Calculated properties

At the HSE06 level, a neutral La vacancy in MgLaNi2Si2 (space group P-3m1) (24-atom cell, from the pure elements) (remark: doubtful: it includes the strain energy of another functional's geometry) shows an E_form of 4.60 eV. According to r²SCAN, MgScNi (space group P4/mmm) has a unit cell dimension a of 3.190 Å, a unit-cell edge length c of 10.40 Å, a mass density of 4.015 g/cm³, a mean nearest-neighbour (NN) spacing of 2.755 Å and a smallest interatomic separation of 2.650 Å. According to PBEsol, a (010) slab of VCr intermetallic (thickness ≈ 10 Å, indexed as {110} in the underlying cubic cell, Mo substituted for the outermost Cr) has a mean nearest-neighbour (NN) spacing of 2.464 Å, a geometric thickness (center to center of the outermost atoms) of 8.503 Å and a first-neighbor distance from a substitutional site to the film's host atoms of 2.464 Å. At the PBEsol level, NdPtIn intermetallic (space group P-62m, No. 189) (remark: doubtful) shows a unit-cell edge length c of 4.043 Å. According to HSE06, Cu on the Pt site (site 3 of 4) in Ti2Pt9Pd intermetallic (space group P4/mmm, No. 123) (on 1 of 18 sublattice sites) has an electronic density of states near the Fermi level (within about 0.4 eV) of 0.501 states/eV per atom. At the MEAM (force field) level, VCo5 intermetallic (space group Cmmm, No. 65) shows a G_VRH of 68.25 GPa, an isotropic Young's modulus in the Voigt–Reuss–Hill (VRH) scheme of 183.0 GPa, a Hill-averaged Poisson ratio of 0.340, an aggregate compressional wave velocity VP of 5.728 km s⁻¹, a vt (polycrystal) of 2.817 km s⁻¹ and a Debye temperature (elastic) of 421.9 K. At the r²SCAN+rVV10+SOC level, the (010) surface of GaAl2N3 (space group Cc) (4.7 Å film) shows an ionization potential of 5.49 eV. At the r²SCAN level, Ge substituting for Ga in Y5Cu4Ga (space group P4/mmm) (1 in 4) shows a substitutional energy of -0.18 eV. At the vdW-DF3-opt2 level, TaNbRu (space group Fmm2) shows an average volume per atom of 16.4 Å3/atom. At the PBEsol level, P substituting for C in Ni6Zn2C (space group P4/mmm) (1 in 4) shows a unit cell dimension a of 3.793 Å, a unit-cell edge length c of 6.803 Å, a mean dopant-site bond length (CN = 6) of 2.087 Å and a lattice volume change on a per-atom basis of 3.251 %. According to LDA, Bi on the Te site (site 5 of 5) in ordered Sb2S0.5Te2.5 (space group Pm, No. 6) (Bi doping level: 20%) has a calculated ε(lowest unoccupied) − ε(highest occupied) of 0.000 eV. At the HSEsol level, Cr3TiC2N2 (space group C2/m, No. 12) shows an average volume per atom of 8.3 Å3/atom. At the PBEsol level, BaGa intermetallic (space group P6_3/mmc, No. 194) shows an average volume per atom of 34.2 Å3/atom. At the PBEsol level, Si on the N site in In4NAs3 (space group P-4m2, No. 115) (on 1 of 4 sublattice sites) shows a substitutional energy of -0.04 eV. At the r²SCAN level, neutral Sn on the Ga site (site 3 of 4) in Ca2AgGa6Sn intermetallic (space group P-4m2, No. 115) (30-atom supercell) shows an electronic density of states near the Fermi level (within about 0.4 eV) of 0.231 states/eV per atom. At the MACE-MPA-0 (machine-learned potential) level, Ca2V2O7 (calcium pyrovanadate) (space group C2/m, No. 12) shows a frequency of the lowest Γ-point optical mode (negative values denote imaginary frequencies) of 102.7 cm^-1. According to LDA, Zn on the In site (site 2 of 4) in In7P5As2 (space group I-4m2, No. 119) (on 1 of 14 sublattice sites) (remark: doubtful: it includes the strain energy of another functional's geometry) has a substitutional energy of 0.59 eV. At the vdW-DF2 level, Mo on the Lu site in M'-lutetium tantalate (space group P2/c, No. 13) (on 1 of 4 sublattice sites) (remark: doubtful: it includes the strain energy of another functional's geometry) shows a substitutional energy of 5.69 eV. At the HSE06+D3(BJ) level, a two-dimensional crystal of NbMo3S8 (niobium molybdenum sulfide) (space group Cm, No. 8) (1L nanosheet) shows a calculated VBM–CBM gap of 0.00 eV. According to PBEsol, Au on the Zn site (site 1 of 3) in Hf6CuZn5 intermetallic (space group C2/m, No. 12) (on 1 of 10 sublattice sites) has an electronic density of states near the Fermi level (within about 0.4 eV) of 0.671 states/eV per atom. At the mBEEF level, the (0001) surface of Mg2PdAl (space group P63/mmc) (8.6 Å film) (remark: doubtful: it includes the strain energy of another functional's geometry) shows a surface energy of 0.89 J/m². According to PET-OMat-S (machine-learned potential), In substituting for Zn in Zn3N2 (space group Ia-3) (1 in 24) has a substitutional energy of 0.84 eV. According to AM05, the (100) facet of Au2Zn3 intermetallic (space group Fdd2, No. 43) (6.9 Å thick film) has an electronic density of states near the Fermi level (within about 0.2 eV) of 0.246 states/eV per atom. According to PBEsol, Ru3IrNiAl5 intermetallic (space group P4mm, No. 99) has a unit cell dimension a of 2.973 Å and a unit-cell edge length c of 14.64 Å.